Calculations on P on Si's site in beta-Si3N4 (P63/m) (charge +1) with r²SCAN yield a minimum principal value of the onsite force-constant tensor Φii of the phosphorus atom of 41.9 eV/Å², an on-site IFC of P (intermediate axis) of 45.7 eV/Å² and an on-site force constant of P along the stiffest direction of 47.3 eV/Å².

With HSE06, we obtain for a phosphorus atom occupying an aluminum lattice site in alpha-alumina (charge -2, P relaxed off the site) a minimum principal value of the onsite force-constant tensor Φii of the phosphorus atom of 13.9 eV/Å², an on-site IFC of P (intermediate axis) of 13.9 eV/Å² and an on-site force constant of P along the stiffest direction of 19.3 eV/Å².

With r²SCAN, we obtain for a phosphorus atom occupying a beryllium lattice site in α-beryllium oxide (charge +3) a minimum principal value of the onsite force-constant tensor Φii of the phosphorus atom of 59.9 eV/Å², an on-site IFC of P (intermediate axis) of 64.7 eV/Å² and an on-site force constant of P along the stiffest direction of 64.7 eV/Å².

With HSE06, we obtain for a phosphorus interstitial defect in boron nitride (F-43m) (charge +1) a minimum principal value of the onsite force-constant tensor Φii of the phosphorus atom of 37.5 eV/Å², an on-site IFC of P (intermediate axis) of 47.8 eV/Å² and an on-site force constant of P along the stiffest direction of 51.3 eV/Å².